When Ni3B [Pnma] is calculated with Meep, on r2SCAN, the wire-grid extinction ratio at 193 nm is 21.1 dB and the wire-grid transmittance at 193 nm is 28 %.
We ran Meep, on r2SCAN on monoclinic Ni2Sc8N8H [#12] and found that its wire-grid extinction ratio at 193 nm is 32.9 dB and its wire-grid transmittance at 193 nm is 27 %.